[HSE06 hybrid DFT] monoclinic HfO2 (space group P21/c, monoclinic), Se at the O position (Se_O), charge -1, spin 1/2, on the O site with 3 Hf at a mean 2.08 Å, about C1 symmetry, nucleus: O with 4 Hf at 2.13 to 2.27 Å, 2.13 Å from the atom with the most spin: isotropic part of the ¹⁷O hyperfine tensor = 0.93 MHz, ¹⁷O anisotropic HFCC A_aniso (A∥ = A_iso + 2A_aniso) = -6.33 MHz, ¹⁷O quadrupole coupling constant = -0.40 MHz, asymmetry parameter of the electric-field-gradient (EFG) tensor = 0.40, integrated spin magnetization in the atom's Voronoi volume = 0.076 electrons, p-orbital spin population in the atom's PAW sphere = 0.014 electrons
[r2SCAN on HSE06 geometries] monoclinic ZrO2 (space group P21/c), Rh on Zr's site, charge +1, spin 1, about C1 symmetry, nucleus: O with 1 Rh at 2.14 Å and 3 Zr at 2.17 to 2.45 Å, 2.14 Å from the atom with the most spin (remark: in a test radical the isotropic part was over 25% off the all-electron value): isotropic part of the ¹⁷O hyperfine tensor = -3.21 MHz, ¹⁷O anisotropic HFCC A_aniso (A∥ = A_iso + 2A_aniso) = -3.59 MHz
[DD-PBE0 on HSE06 geometries] alpha-Al2O3 (space group R-3c), Cd on Al's site, charge +1, spin 1, about C3 symmetry, nucleus: O with 4 Al at 1.85 to 2.00 Å, 3.81 Å from the atom with the most spin, mean of 3 alike: isotropic part of the ¹⁷O hyperfine tensor = -3.16 MHz, ¹⁷O anisotropic HFCC A_aniso (A∥ = A_iso + 2A_aniso) = -2.53 MHz, ¹⁷O quadrupole coupling constant = 2.18 MHz, integrated spin magnetization in the atom's Voronoi volume = 0.028 electrons